Within PBEsol on rescaled r2SCAN geometries, a free-standing (100) nanofilm (thickness 0.51 nm) of nickel monosilicide (space group Pnma) (8 atomic layers, Si termination top and bottom, bulk-truncated d12(Si–Ni) = 0.87 Å) (remark: this method missed its lab check on elements' work functions) is found to have a WF of 4.94 eV.
Within rev-vdW-DF2, the ruthenium (10-15) surface with adsorbed CN (slab cell with a surface area of 1.35 nm²) (remark: the surface itself rearranges; a forced packing, past saturation) is found to have a Φ(θ = 17.7 nm⁻²) of 9.22 eV and a layer-averaged Bader charge of the adsorbates at a surface density of 17.7 nm⁻² of -0.48 e.
Within rev-vdW-DF2, I adlayer on the Si-terminated t-MoSi₂(112) surface (slab cell with a surface area of 1.24 nm²) is found to have a Φ(θ = 0.8 nm⁻²) of 4.85 eV, a layer-averaged Bader charge of the adsorbates at a surface density of 0.8 nm⁻² of -0.46 e, a Φ(θ = 1.6 nm⁻²) of 5.05 eV, a layer-averaged Bader charge of the adsorbates at a surface density of 1.6 nm⁻² of -0.45 e, a Φ(θ = 3.2 nm⁻²) of 5.29 eV and a layer-averaged Bader charge of the adsorbates at a surface density of 3.2 nm⁻² of -0.43 e.
A free-standing (110) nanofilm (thickness 0.75 nm) of titanium(III) nitride (space group Fm-3m) (5 monolayers) was studied in RPBE on rescaled r2SCAN geometries (remark: this method missed its lab check on elements' work functions), where its WF equals 2.89 eV.
Within rev-vdW-DF2, the tungsten (110) surface with adsorbed CO (slab cell with a surface area of 1.14 nm²) is found to have a Φ(θ = 14.1 nm⁻²) of 7.14 eV and a layer-averaged Bader charge of the adsorbates at a surface density of 14.1 nm⁻² of -0.39 e.
Within r2SCAN meta-GGA, a free-standing (110) nanofilm (thickness 1.24 nm) of cobalt monosilicide (space group P2₁3) (24-atomic-layer slab, Si-terminated on both sides, each cut 0.58 Å above the next Co/Si layer) (remark: this method missed its lab check on elements' work functions; magnetic here, unlike the bulk, perhaps spuriously) is found to have a WF of 5.05 eV.
the rhodium (211) surface with adsorbed NH (slab cell with a surface area of 1.07 nm²) was studied in rev-vdW-DF2, where its Φ(θ = 13.1 nm⁻²) equals 3.39 eV, its layer-averaged Bader charge of the adsorbates at a surface density of 13.1 nm⁻² equals -0.54 e, its Φ(θ = 15.0 nm⁻²) equals 3.50 eV, its layer-averaged Bader charge of the adsorbates at a surface density of 15.0 nm⁻² equals -0.51 e, its Φ(θ = 16.9 nm⁻²) equals 3.53 eV and its layer-averaged Bader charge of the adsorbates at a surface density of 16.9 nm⁻² equals -0.49 e.
an adlayer of C6H6 on Al-terminated Al3Ti(110) (1.87 nm² cell) was studied in rev-vdW-DF2, where its Φ(θ = 2.1 nm⁻²) equals 3.83 eV and its layer-averaged Bader charge of the adsorbates at a surface density of 2.1 nm⁻² equals -0.06 e.
A free-standing 0.86 nm diameter [100] nanowire of NiSi2 (space group Fm-3m) (24 atoms per repeat, as Ni8Si16) was studied in r2SCAN meta-GGA (remark: this method missed its lab check on elements' work functions; magnetic here, unlike the bulk, perhaps spuriously), where its WF equals 4.88 eV.
an adlayer of Cp on Si-terminated tetragonal WSi2(112) (1.24 nm² cell) was studied in rev-vdW-DF2 (remark: the surface itself rearranges; a forced packing, past saturation), where its Φ(θ = 5.6 nm⁻²) equals 4.05 eV, its layer-averaged Bader charge of the adsorbates at a surface density of 5.6 nm⁻² equals -0.86 e, its Φ(θ = 6.4 nm⁻²) equals 3.88 eV and its layer-averaged Bader charge of the adsorbates at a surface density of 6.4 nm⁻² equals -0.68 e.
Within rev-vdW-DF2, an adlayer of NO on Hf/N-terminated HfN(100) (1.03 nm² cell) (remark: the surface itself rearranges; at best metastable in rev-vdW-DF2; a structure isn't fully relaxed; may be far too high, as forms that rebuild the surface were set aside) is found to have a Φ(θ = 7.8 nm⁻²) of 6.24 eV and a layer-averaged Bader charge of the adsorbates at a surface density of 7.8 nm⁻² of -1.50 e.
Within r2SCAN meta-GGA, a free-standing (110) nanofilm (thickness 1.12 nm) of molybdenum (space group Im-3m) (5 atomic planes, ordered array of 7.1 H adatoms per nm² on the upper surface) (remark: this method missed its lab check on elements' work functions) is found to have a WF (avg. of top and bottom faces) of 4.55 eV.
Within r2SCAN+rVV10, the Al(111) surface carrying 21.8 adsorbed oxygen atoms per nm², with no termination before adsorption (0.83 nm² slab cell) (remark: a rebuilt layer, which a real surface needn't reach; this method missed its lab check on level shifts) is found to have a work function (WF) of 4.56 eV and a work function change upon surface modification of 0.38 eV.
Within r2SCAN meta-GGA, a free-standing (100) nanofilm (thickness 3.1 nm) of gold (space group Fm-3m) (15 monolayers) (remark: this method missed its lab check on elements' work functions) is found to have a WF of 5.10 eV.
Within RPBE on rescaled r2SCAN geometries, a free-standing (0001) nanofilm (thickness 1.08 nm) of osmium (space group P6₃/mmc) (5 monolayers) (remark: this method missed its lab check on elements' work functions) is found to have a WF of 5.10 eV.
A free-standing 0.74 nm thick (111) film of NiAl (space group Pm-3m) (9 atomic layers, both faces Al-terminated, with 7.1 O atoms/nm² adsorbed in an ordered layer on the top face) was studied in RPBE on rescaled r2SCAN geometries (remark: this method missed its lab check on elements' work functions), where its WF (avg. of top and bottom faces) equals 3.92 eV.